DFT results

crystal & symmetry & system & functional & remark & result \\
\hline
tetragonal FePtSb$_{2}$Zr$_{2}$ & I$\bar{4}$2d, No. 122 & neutral Fe$_{Pt}$, 24-atom host supercell & DFT (r2SCAN) & doubtful: the moment doesn't fit the electron count, so bands are partly filled on this k-mesh & net spin magnetic moment per cell 1.556 Bohr magnetons; largest local spin magnetic moment μ$_{spin}$ 1.861 Bohr magnetons \\
rhombohedral Rh$_{3}$SnSr$_{2}$ & R$\bar{3}$m, No. 166 & - & HSE12s & - & N(E) within ~0.4 eV of E$_{F}$ 0.393 states/eV per atom \\
tetragonal Al$_{5}$CoIr$_{4}$ & P4/mmm, No. 123 & - & PET-OMat-S (machine-learned potential) & - & stiffness matrix element C44 126.3 GPa; Poisson's ratio (Voigt–Reuss–Hill average) 0.275; polycrystalline longitudinal elastic wave velocity v$_{l}$ 5.548 km/s; v$_{t}$ (polycrystal) 3.092 km/s; Debye temperature from elastic wave velocities 432.6 K \\
monoclinic Cd$_{3}$MgSe$_{6}$Zn$_{2}$ & Cm, No. 8 & - & DFT (PBEsol) & - & orientationally averaged effective hole mass (harmonic average) 0.253 m_0 \\
trigonal Cu$_{3}$O & P$\bar{3}$1m, No. 162 & - & DFT (r2SCAN) & - & average volume per atom 10.7 Å^3/atom \\
monoclinic Sc$_{6}$SeTe$_{2}$ & C2/m, No. 12 & - & DFT (r2SCAN) & - & unit-cell parameter a 11.53 Å; lattice constant b 3.856 Å; c-axis lattice parameter 9.246 Å; crystal density 4.888 g/cm^3; average nearest-neighbour interatomic distance 2.782 Å; lattice angle β of the conventional cell 93.25 degrees \\
Hf3Rh2CuGaAl2 & Cm & Sn substituting for Al, 1 in 6 & GAM & doubtful: it includes the strain energy of another functional's geometry & substitutional energy 0.21 eV \\
tetragonal As$_{2}$ScTi$_{3}$ & I4mm, No. 107 & neutral As$_{Ti}$ (5-fold site), 30-atom supercell, referenced to the pure elements & SCAN & doubtful: it includes the strain energy of another functional's geometry & ΔE$_{f}$ 2.36 eV \\
tetragonal Br$_{4}$Cs$_{2}$I$_{2}$Ta & I4/mmm, No. 139 & - & hybrid DFT (HSE06) & doubtful: a missing or small moment may come from starting with too little spin, or none & calculated energy band gap 0.00 eV \\
Nb3Ir & Pm-3n & Lu substituting for Nb, 8.33% Lu & HISS & - & N(E) within ~0.4 eV of E$_{F}$ 0.380 states/eV per atom \\
CsHS2O7 & P-1 & - & hybrid DFT (HSE06) & - & calculated energy band gap 7.44 eV \\
rhombohedral CdInSSb & R3m, No. 160 & - & TM & doubtful: it includes the strain energy of another functional's geometry & formation enthalpy -0.25 eV per atom \\
(110) orthorhombic CuLaNiY surface & Amm2, No. 38 & slab thickness = 8.5 Å & DFT (r2SCAN) & - & work function Φ 2.46 eV \\
Hf3S2SeTe3 & P31m & sheet, 1 layer & HSE06+D3(BJ) & doubtful: this k-mesh is coarse for a metal & E$_{vac}$ − E$_{VBM}$ 5.05 eV \\
(110) monoclinic CTaZr surface & C2/m, No. 12 & slab thickness = 12.1 Å & DFT (r2SCAN) & - & N(E) within ~0.2 eV of E$_{F}$ 0.669 states/eV per atom \\
tetragonal Ca$_{2}$InIr$_{2}$ & P4/mbm, No. 127 & - & DFT (LDA) & doubtful: it includes the strain energy of another functional's geometry & formation enthalpy -0.38 eV per atom \\